RhTiS$_3$ in P3 by r²SCAN+rVV10 -> formation energy from the elements -1.13 eV/atom
Sc$_2$TiCoPd$_8$ in P4/mmm by DFT (r2SCAN) -> modulus of rigidity 76 GPa, elastic modulus 199 GPa